First-principles data

## tetragonal IrO2 (P42/mnm, tetragonal), zirconium impurity atoms dissolved, Δμ_i ≤ 0 and vacancy E_f ≥ 0 as the only bounds on the rich limits, no limits from other compounds
RPBE on r2SCAN geometries results
remark: the same calculation in r2SCAN missed its lab check; this route is in doubt
Q (V_Ir mechanism, equilibrium, Ir-rich, from the most stable site): 6.25 eV
activation energy for Ir-vacancy-mediated diffusion at equilibrium under O-rich conditions, referenced to the most stable site: 4.43 eV